Computed values

When an O vacancy holding two H in amorphous Ga-Zn oxide (Ga:Zn = 1:5) (7 sampled sites that can trap electrons, Fermi level at the conduction band minimum) is calculated with HSE06 (remark: a learned potential made the glass; not checked against measurements), the sites stable in the +2 charge state, as a share of all sites is 57 % and the sites stable in the 0 charge state, as a share of all sites is 43 %.
When a V_O filled by two H in amorphous In-Ga-Zn-O, In:Ga:Zn = 2:3:1 (8 sampled sites that can trap electrons, Fermi level at the conduction band minimum) is calculated with r2SCAN (remark: a learned potential made the glass; not checked against measurements), the sites stable in the +2 charge state, as a share of all sites is 100 %.
When oxygen vacancy (V_O) in amorphous indium gallium zinc oxide with In:Ga:Zn = 10:1:1 (25 sampled sites that can trap electrons, Fermi level at the conduction band minimum) is calculated with HSE06 (remark: a learned potential made the glass; not checked against measurements), the sites stable in the +2 charge state, as a share of all sites is 88 % and the sites stable in the 0 charge state, as a share of all sites is 12 %.
We ran HISS on oxygen vacancy in amorphous indium–zinc oxide (In:Zn atomic ratio 1:1) (26 sampled sites that can trap electrons, Fermi level at the conduction band minimum) (remark: a learned potential made the glass; not checked against measurements) and found that its sites stable in the +2 charge state, as a share of all sites is 50 % and its sites stable in the 0 charge state, as a share of all sites is 50 %.
We ran HISS on an O vacancy occupied by two H in amorphous In-Ga oxide with In:Ga = 3:1 (8 sampled sites that can trap electrons, Fermi level at the conduction band minimum) (remark: a learned potential made the glass; not checked against measurements) and found that its sites stable in the +2 charge state, as a share of all sites is 100 %.
When a V_O filled by two H in amorphous In-Ga-Zn-O, In:Ga:Zn = 2:1:3 (7 sampled sites that can trap electrons, Fermi level at the conduction band minimum) is calculated with HSE06 (relaxed in HSE06) (remark: a learned potential made the glass; not checked against measurements), the sites stable in the +2 charge state, as a share of all sites is 100 %.
We ran HSE06 on oxygen vacancy, amorphous InGaZnO₄, 270 K/ps cooling (32 sampled sites that can trap electrons, Fermi level at the conduction band minimum) (remark: a learned potential made the glass; not checked against measurements) and found that its sites stable in the +2 charge state, as a share of all sites is 66 % and its sites stable in the 0 charge state, as a share of all sites is 34 %.
We ran HSE06 on a V_O filled by two H in amorphous In-Ga-Zn-O, In:Ga:Zn = 3:1:2 (7 sampled sites that can trap electrons, Fermi level at the conduction band minimum) (remark: a learned potential made the glass; not checked against measurements) and found that its sites stable in the +2 charge state, as a share of all sites is 100 %.